Simulation summary

With r²SCAN on r²SCAN+rVV10 geometries, we obtain for a surface O atom (bonded to 2 Hf, and to C of the adsorbate; level with the adsorbate-free surface's top heavy atom) beside intact adsorbed CF3COOH on bare monoclinic HfO2(-111) (coverage 0.76 per nm²) (remark: at best metastable, as a reacted form is lower; a bond of the surface opens) a ground-state QTAIM charge of O of -1.27 e and a q_Bader(O) with the core hole (hole charge included) of -0.75 e.